1. tetragonal CuAuAl₂Te₄ in No. 82, negative charge carriers (e⁻): r2SCAN+SOC (S²σ/τ)_max at room temperature 13 ×10¹⁰ W/(m K² s), (S²σ/τ)_max at T = 600 K 44 ×10¹⁰ W/(m K² s), (S²σ/τ)_max at T = 900 K 75 ×10¹⁰ W/(m K² s)
2. tetragonal Li₂CaHfF₈ in No. 82, hole carriers: r2SCAN+SOC (remark: The holes are so heavy that they may hop rather than move in bands, which the calculation assumes) (S²σ/τ)_max at room temperature 16 ×10¹⁰ W/(m K² s), (S²σ/τ)_max at T = 600 K 15 ×10¹⁰ W/(m K² s), (S²σ/τ)_max at T = 900 K 13 ×10¹⁰ W/(m K² s)